DFT results

SrMnNiSi2 (C2)
functional: HSE06
theoretical band gap: 0.00 eV

moganite (SiO2) (C2/c)
functional: HSE06
theoretical band gap: 7.79 eV
experiment: SiO2 (amorphous, fused silica): band gap = 9.0 eV (298 K)

C4H8N2S2 (C2/c), at 6 GPa
functional: mTASK
theoretical band gap: 5.00 eV

Ti2Si2CrC5 (P3m1)
functional: HSE06
theoretical band gap: 0.93 eV

Cs4Rb4ZnHgBi4 (C2/m), at 1.5 GPa
functional: r2SCAN-L
theoretical band gap: 0.71 eV

TiIr2Ge (Fm-3m), using the FeIr2Ge cell parameters
functional: PBEsol+DMFT
theoretical band gap: 0.00 eV

C16H22Br6F2Sb2Sn (P-1)
functional: DD-PBE0
theoretical band gap: 3.47 eV

C7H8N4S (P21), at 1 GPa
functional: HSE06+D3
theoretical band gap: 3.49 eV

PtTl2F6 (P-3m1), uniaxial [1-100] strain of +3%, laterally clamped
functional: PBEsol
theoretical band gap: 2.24 eV

C9H11NO3 (P1)
functional: rVV10
theoretical band gap: 3.39 eV

stannite-type Cu2HgSnTe4
functional: HSE12s
theoretical band gap: 0.44 eV

BaGeAs2O8 (C2/m)
functional: HSE06
theoretical band gap: 4.99 eV

Ag3NO3Se (R3c), uniaxial [1-100] strain of +1.5%, laterally clamped
functional: HSE06
theoretical band gap: 1.83 eV

Hf2ZrSe3Te3 (P3m1)
functional: HSE06
theoretical band gap: 0.00 eV

BiInO3 (bismuth indate) (Pna21)
functional: PBEsol
theoretical band gap: 2.80 eV

Na2AlH5 (P4/mmm), (110)-plane biaxial strain: +1.2%
functional: AM05
theoretical band gap: 1.72 eV

Sr3RuFe2O9 (P-3m1), (11-20)-plane biaxial strain: -0.5%
functional: PBEsol
theoretical band gap: 0.00 eV

CuAlS2 (copper aluminum sulfide) (P42/m), using the CuAlSe2 cell parameters
functional: HSE06
theoretical band gap: 4.38 eV
experiment: unstrained CuAlS2 (chalcopyrite, I-42d): band gap = 3.5 eV (direct)

VHfS4 (I-4)
functional: r2SCAN
theoretical band gap: 0.16 eV

TiAg8 (I4/mmm)
functional: HSE12
theoretical band gap: 0.00 eV

Co3NiAl6 (Amm2)
functional: HISS
theoretical band gap: 0.00 eV

Li4CdN2 (C2/m), (0001)-plane biaxial strain: -1.2%
functional: LDA
theoretical band gap: 0.48 eV

Ti3MoAl2 (P4/mmm)
functional: HSE06
theoretical band gap: 0.00 eV

Mo2Ni7 (C2/m)
functional: MGGAC
theoretical band gap: 0.00 eV

H2TaNbO6 (R3)
functional: RS-DDH
theoretical band gap: 3.87 eV

ZnO (zinc(II) oxide) (P3m1), (0001)-plane biaxial strain: +1.2%
functional: HSE06
theoretical band gap: 2.44 eV
experiment: unstrained ZnO (P63mc): band gap = 3.2 eV (bulk)

Ti5Mo4Ir (P4/mmm)
functional: PBEsol
theoretical band gap: 0.00 eV

Sr2CdGeN (P21/m), -2% biaxial strain in the (001) plane
functional: r2SCAN
theoretical band gap: 0.00 eV

Hg3ZnS4 (Amm2), ordered, space group Ima2
functional: HSE06
theoretical band gap: 0.91 eV

Rb2KAg3Sb2 (R-3m)
functional: B3LYP
theoretical band gap: 2.26 eV

WTiO4 (I41md), (001)-plane biaxial strain: +0.8%
functional: r2SCAN+rVV10
theoretical band gap: 0.00 eV

TiMnCrO6 (P312)
functional: SCAN
remark: not the ground state
theoretical band gap: 0.00 eV